[TASK] complex of one oxygen vacancy and one added nitrogen atom near the boundary between an amorphous Al₂O₃ film and bixbyite-phase In₂O₃(001), z = 1.9 Å into amorphous Al₂O₃, with z = 0 at interface 1 (remark: one site in one model; the same calculation in HSE06 missed its lab check): 0/-1 transition level above the VBM of bixbyite In₂O₃ = 2.29 eV